compound  symmetry  case  functional  result
Al2CS  R3m  under biaxial strain of -2.4% in the (0001) plane  DFT-PBEsol  energy relative to the unstrained cell 16.12 meV/atom; mean in-plane stress, positive in tension -7.274 GPa
Y2Re2AlSb  Amm2  -  SevenNet-l3i5 (machine-learned potential)  formation energy -0.32 eV/atom